| Crystal | System | Functional | Remark | Stable charge across the gap of amorphous In2O3 [e] |
|---|---|---|---|---|
| O vacancy with added H near the amorphous HfO2/amorphous In2O3 interface | z = 0.6 Å into amorphous In2O3, with z = 0 at interface 1 | HISS | one site in one model; shallow levels aren't counted; the passivant doesn't stay bonded at the defect; includes a wider rearrangement of the stack | 3 |